Y3Pt2Si2 (space group Cmcm) | DFT-r2SCAN | wavelength (dip in reflectance): 400 nm | reflectance (dip in reflectance): 33 %
Ac2CdCl8 (space group C2/m) | r2SCAN+rVV10 shifted to the HSE06 gap | refractive index at long wavelengths: 1.83 | electronic permittivity: 3.36 | refractive index at 589 nm: 1.86 | birefringence at long wavelengths: 0.082 | birefringence at 589 nm: 0.088 | Abbe number: 40
AcWO4F (space group C2/m) | DFT-r2SCAN | volume: 20.2 Å³/atom
Tl2SbI5 (space group C2/m), Sb-121 Mossbauer data | r2SCAN+rVV10 | isomer shift against InSb (Sb): -7.59 mm/s | quadrupole coupling (Sb): -2.31 mm/s | field gradient Vzz (Sb): 5.27 ×10²¹ V/m² | field gradient's asymmetry (Sb): 0.11
Ba2Sr3Ca2 (space group C2/m) | DFT-r2SCAN | elastic constant (C11): 17.8 GPa | elastic constant (C12): 9.5 GPa | elastic constant (C13): 6.3 GPa | elastic constant (C22): 18.1 GPa | elastic constant (C23): 9.8 GPa | elastic constant (C33): 20.7 GPa
La2GeSb (space group Cmcm) | r2SCAN+rVV10 | reflectance (450 nm): 43 % | reflectance (550 nm): 40 % | reflectance (633 nm): 41 % | reflectance (650 nm): 41 %
Na2Cu2MnTe4 (space group C2/m) | DFT-r2SCAN | nearest neighbours (Cu–Te): 2.60 Å | nearest neighbours (Mn–Te): 2.80 Å | nearest neighbours (Na–Te): 3.23 Å
TiTaZn4 (space group Pmmm) | DFT-r2SCAN | states at the Fermi level: 0.48 per eV per atom
YScTe2 (space group P-3m1) | r2SCAN+rVV10 | resistivity times mean free path along worst axis: 25.0 ×10⁻¹⁶ Ω m²
Bi2NiSbO8 (space group Cmmm) | r2SCAN+U | shear modulus: 72.8 GPa | Young's modulus: 190 GPa | Poisson ratio: 0.31 | density: 7.87 g/cm³ | hydrostatic bulk modulus: 161 GPa | universal anisotropy index: 1.7
Ti5O8 (space group P1) | r2SCAN+U shifted to the HSE06 gap | refractive index at long wavelengths: 2.59 | electronic permittivity: 6.70 | refractive index at 589 nm: 2.96 | birefringence at long wavelengths: 0.209 | birefringence at 589 nm: 0.555 | onset of direct absorption at 1 per μm: 1.52 eV
Ba6Sb2PS (space group P21/c) | r2SCAN+rVV10 | field gradient Vzz (Sb): -5.44 ×10²¹ V/m² | field gradient's asymmetry (Sb): 0.69 | quadrupole coupling size (Sb): 71.4 MHz | highest NQR line (Sb): 19.9 MHz | field gradient Vzz (P): 1.50 ×10²¹ V/m² | field gradient's asymmetry (P): 0.91
Ag2SbS3 (space group Immm) | DFT-r2SCAN | mean Bader charge (Ag): 0.52 e | mean Bader charge (Sb): 1.35 e | mean Bader charge (S): -0.79 e
Hf6ZrAl (space group Amm2) | DFT-r2SCAN | mean Bader charge (Hf): 0.09 e | mean Bader charge (Zr): 0.47 e | mean Bader charge (Al): -1.03 e
Zn2NpI8 (space group C2/m) | r2SCAN+rVV10 | mean Bader basin volume (Zn): 15.4 Å³ | mean Bader basin volume (Np): 21.3 Å³ | mean Bader basin volume (I): 47.8 Å³
Nb4CuP (space group P4/mcc) | DFT-r2SCAN | shear modulus: 91.7 GPa | Young's modulus: 238 GPa | Poisson ratio: 0.30 | density: 8.15 g/cm³ | hydrostatic bulk modulus: 198 GPa | universal anisotropy index: 0.09
LaYRu2Zn (space group Imm2) | DFT-r2SCAN | resistivity times mean free path along worst axis: 20.1 ×10⁻¹⁶ Ω m²
C8H10Br2Cl4N6O2Pd (space group P-1) | r2SCAN+rVV10 | electron density of states mass: 19 m_e | effective density of conduction states at 300 K: 2.1e+21 per cm³ | distance to the next conduction band: 0.76 eV | hole mass: 10 m_e | hole density of states mass: 10 m_e | effective density of valence states at 300 K: 8.1e+20 per cm³
WCr3B2 (space group Fmm2) | DFT-r2SCAN | log moment slope with log volume: 13.4 | hydrostatic bulk modulus: 221 GPa
Cd2Nb2O7 (space group Fd-3m) | DFT-r2SCAN | bulk over shear modulus: 1.92 | longitudinal sound speed: 6.73 km/s | transverse sound speed: 3.73 km/s | mean sound speed: 4.16 km/s | Debye temperature: 530 K | minimum lattice thermal conductivity: 1.4 W/(m K)
HfZrFeCu (space group F-43m) | DFT-r2SCAN | plasma frequency: 4.20 eV | rms Fermi velocity: 3.99 ×10⁵ m/s | resistivity times mean free path: 12.0 ×10⁻¹⁶ Ω m² | spin polarisation of current: 35 %
TlGeBrF2 (space group P21/m) | r2SCAN+rVV10 | mean electron mass: 0.63 m_e
Ca5Ni2As (space group I4/mcm) | DFT-r2SCAN | volume: 25.2 Å³/atom
zinc metavanadate (ZnV2O6) (space group P-31m) | DFT-r2SCAN | electron mass (in the ab plane): 2.9 m_e | electron mass (along c): 5.3 m_e
MnZn5 (space group Cm) | DFT-r2SCAN | elastic constant (C46): -4.3 GPa
Hf3Mo2Au (space group P4/mmm) | DFT-r2SCAN | interband ε2 (0.5 eV): 84 | interband ε2 (0.75 eV): 61 | interband ε2 (1 eV): 49 | interband ε2 (1.25 eV): 33 | interband ε2 (1.5 eV): 23 | interband ε2 (2 eV): 14
Y2Au4Zn3 (space group Cmce) | DFT-r2SCAN | field gradient Vzz (Y): 2.24 ×10²¹ V/m² | field gradient's asymmetry (Y): 0.06
CsSc3F10 (space group Pmma) | DFT-r2SCAN | electron density of states mass: 2.4 m_e | effective density of conduction states at 300 K: 9.2e+19 per cm³ | distance to the next conduction band: 0.09 eV | hole mass: 4.4 m_e | hole density of states mass: 11 m_e | effective density of valence states at 300 K: 8.8e+20 per cm³
CaPd2Ga2 (space group I4/mmm) | DFT-r2SCAN | interband ε2 (3 eV): 6.1 | interband ε2 (5 eV): 6.3
germanium ditelluride (GeTe2) (space group Fdd2) | r2SCAN+rVV10 shifted to the HSE06 gap | calculated onset above band gap: 0.08 eV | onset of direct absorption at 10 per μm: 1.83 eV | direct absorption at 589 nm: 18 per μm | efficiency of an ideal solar cell 0.5 μm thick by direct absorption: 31.2 %
Rb5PaO5 (space group C2/c) | DFT-r2SCAN | electron density of states mass: 0.78 m_e | effective density of conduction states at 300 K: 1.7e+19 per cm³ | distance to the next conduction band: 0.29 eV | hole mass: 3.7 m_e | hole density of states mass: 4.7 m_e | effective density of valence states at 300 K: 2.5e+20 per cm³
LiNp2F8 (space group C2/m) | r2SCAN+U | mean Bader charge (Li): 0.93 e | mean Bader charge (Np): 2.66 e | mean Bader charge (F): -0.78 e